Calculated properties

crystal, symmetry, system, functional, remark, result, observed
TiCdO3, Pmc21, -, r²SCANh, -, electronic contribution to the dielectric constant 5.71; wavenumber of the lowest optical phonon at the Γ point 39 1/cm; highest zone-centre vibrational frequency including the LO shift 802 1/cm, -
AlB2-type VB2, P6/mmm, -, r²SCAN, -, mass per unit volume 5.18 g/cc; energy above the convex hull of competing phases -61 meV/atom; E_coh per atom 6.46 eV per atom; DOS at EF 0.39 per eV per atom, "density = 5.05 g/cm³, cohesive energy = 438.2 kcal/mol, or 6.334 eV per atom (derived from formation enthalpy at 298 K)"
CdZn3Te4, P-43m, -, HSEsol, -, "computed smallest direct band-gap energy Eg,dir 1.96 eV; computed band-gap energy (incl. SOC) 1.65 eV; mass per unit volume 5.78 g/cc; energy above the convex hull of competing phases 9 meV/atom", -
MgKCsBr2Cl2, Pmc21, temperature: 300, "Boltzmann equation in PET-MAD, on a structure that the potential relaxed and DFT didn't", -, "mean phonon thermal conductivity κph at 300 K from the Peierls-Boltzmann equation with a learned interatomic potential 0.49 W/mK; κL along the highest-κL direction (BTE, MLIP, 300 K) 0.77 W/mK; lattice contribution to the thermal conductivity at 300 K, minimized over direction (Boltzmann equation, ML interatomic potential) 0.34 W/mK; ratio of largest to smallest principal lattice thermal conductivity at 300 K from the phonon Boltzmann equation with a machine-learnt potential 2.26; MLIP-BTE average κ_lat at 300 K with no isotope scattering 0.49 W/mK; average phonon broadening relative to mode frequency at 300 K from the BTE with a machine-learning force field 7.64 %", -
Li2BC9, Amm2, -, r²SCAN, -, net magnetic moment μ 0.0 μB per atom, -
Cs2HgZn2GeTe6, C2/c, -, HSE06, -, "computed smallest direct band-gap energy Eg,dir 1.28 eV", -
WMgCaBaN4, P21/c, temperature: 300, GGA-PBEsol, -, "phonon contribution to the thermal conductivity along c at 300 K (Peierls–Boltzmann equation, GGA-PBEsol) 3.23 W/mK", -
Be2B2O5, Cmc21, temperature: 300, Boltzmann equation in r²SCAN, -, "Tr(κL)/3 at 300 K from DFT (r2SCAN) and the Boltzmann transport equation 64.80 W/mK; smallest principal value of the lattice thermal conductivity tensor at 300 K calculated with the r²SCAN functional 45.0 W/mK; max/min LTC anisotropy at 300 K (DFT-r2SCAN + BTE) 1.95; mean fractional phonon linewidth at T = 300 K from r²SCAN Boltzmann transport calculations 0.43 %; Wigner coherence term as a fraction of the total lattice thermal conductivity at 300 K (r2SCAN, Boltzmann transport) 0.72 %", -
Sc3Se2S2(31-1), C2/m, -, r²SCAN, -, surface formation energy 0.5 J/m2, -
SnCo2Zr2Te, R3m, -, r²SCAN+rVV10, -, net magnetic moment μ 0.0 μB per atom, -
Fe4HfP12, Im-3, -, r²SCAN, -, B0 172 GPa, -
BaPo, P63/mmc, -, r²SCAN+rVV10, -, net magnetic moment μ 0.0 μB per atom, -
tetragonal SnP, -, -, "r²SCAN, from the Fermi surface", -, direction-averaged plasma frequency 7.41 eV, -
Sc2TeO6, P42/mnm, -, r²SCAN, -, net magnetic moment μ 0.0 μB per atom, -
HfEr4As2Se2S, Immm, -, r²SCAN+rVV10, -, "smallest eigenvalue of the plasma frequency tensor 3.85 eV; Ep,mid/Ep,max of the three principal plasma energies 0.85; integrated solar absorptance A_sol of an optically flat surface 43 %; luminous transmittance in daylight (10 nm film) 72 %; plasmonic quality factor −ε1/ε2 at 633 nm 0.94; R(633 nm) 54 %", -
Al3In2LiS8, R3m, -, G0W0 from r²SCAN (with r²SCAN's spin-orbit coupling added), -, computed Eg^dir (G0W0+SOC) 2.65 eV; computed minimum direct gap minus fundamental gap from G0W0 with spin-orbit coupling 0.08 eV, -
NbSI3, Pna21, -, r²SCAN+D4, -, net magnetic moment μ 0.0 μB per atom, -
LaSiAsO6, P-6c2, -, r²SCAN, -, mass per unit volume 5.35 g/cc; energy above the convex hull of competing phases 88 meV/atom; E_coh per atom 5.83 eV per atom, -
Cd3MgBa2As4, P-4m2, -, HSE06+D3, -, formation energy from the elements -0.8 eV per atom, -
AlZn2CuPd2, P212121, -, "r²SCAN, for the best-conducting or the mean polarisation", -, first plasmon energy Ep (best-conducting or mean polarisation) 14.54 eV, -
Ag2PtH2, Cmcm, -, r²SCAN+rVV10, -, mass per unit volume 11.44 g/cc; energy above the convex hull of competing phases 50 meV/atom; E_coh per atom 3.41 eV per atom; DOS at EF 0.15 per eV per atom, -
RuZrTe, F-43m, "temperature: 900, bands: hse06, carriers: holes, doping: 19", r²SCAN's bands fitted to HSE06's (with spin-orbit coupling), -, "energy gap Eg of the band structure used, at the HSE06+SOC level 1.70 eV", -
Co3HoO6, C2/m, -, r²SCAN, -, mass per unit volume 6.83 g/cc; energy above the convex hull of competing phases 0 meV/atom, -
VMg3S4, R-3m, temperature: 300, r²SCAN+rVV10, without scattering by spins, "max. principal κL (300 K, BTE, r2SCAN) 11.01 W/mK; Tr(κL)/3 of the isotopically pure material at 300 K (BTE, r2SCAN functional) 10.80 W/mK; κph,a (300 K, r2SCAN BTE) 11.01 W/mK; κL along b at 300 K (r2SCAN, phonon BTE) 11.01 W/mK; phonon thermal conductivity along the c axis at 300 K from r2SCAN Boltzmann transport calculations 9.29 W/mK", -
Pd4Cu5Ge, P-1, -, "HSE06, intrinsic part, bands filled at 300 K", -, "σSH (HSE06) 141 ħ/e S/cm; unconventional spin Hall conductivity (HSE06, spin polarisation along the spin flow) 136 ħ/e S/cm", -
Ta3TiO6, R-3, "temperature: 300, grain: 50", Boltzmann equation in r²SCAN+U, -, "average lattice thermal conductivity at 300 K from the Boltzmann transport equation with r2SCAN+U 11.66 W/mK; κ_lat along the lowest-conductivity axis (T = 300 K, BTE, r²SCAN+U) 10.74 W/mK; κ_lat anisotropy ratio (max/min) at 300 K from BTE calculations using r2SCAN with a Hubbard U correction 1.26; mean relative phonon linewidth at 300 K (BTE, r2SCAN+U) 1.02 %; wave-like tunneling fraction of the lattice thermal conductivity at 300 K from the Boltzmann transport equation with r2SCAN+U 1.75 %; r2SCAN+U direction-averaged lattice thermal conductivity κL for 50 nm grains at 300 K 3.8 W/mK", -
SnBaRb2Te4, P21212, temperature: 300, Boltzmann equation in the hybrid HSE06, -, "orientationally averaged κph at T = 300 K from the BTE with HSE06 force constants 0.35 W/mK; lattice thermal conductivity along the least conductive direction at 300 K (BTE, HSE06) 0.22 W/mK; κph anisotropy ratio (max/min, 300 K, HSE06-BTE) 2.10; average phonon broadening relative to mode frequency at 300 K from the BTE with the HSE06 hybrid functional 4.55 %; wave-like tunneling fraction of κL at 300 K from the Boltzmann transport equation with HSE06 30.95 %", -
AuNa2P, Cmcm, "temperature: 600, bands: hse06, carriers: electrons, doping: 19", perturbation theory (r²SCAN), -, optical dielectric constant (AMSET input) 11.3, -
IrReBaB2, I-4m2, -, r²SCAN, -, mass per unit volume 9.65 g/cc; energy above the convex hull of competing phases 118 meV/atom; E_coh per atom 6.16 eV per atom; DOS at EF 0.50 per eV per atom, -
NbBa2O4, I4/mmm, -, "r²SCAN, for the best-conducting or the mean polarisation", -, first plasmon energy Ep (best-conducting or mean polarisation) 1.75 eV, -
Cs2SrSnO3, P21/m, -, r²SCAN, -, B0 28 GPa, -
GaMo4Se4S4, F-43m, -, HSE06, -, "computed smallest direct band-gap energy Eg,dir 0.99 eV", -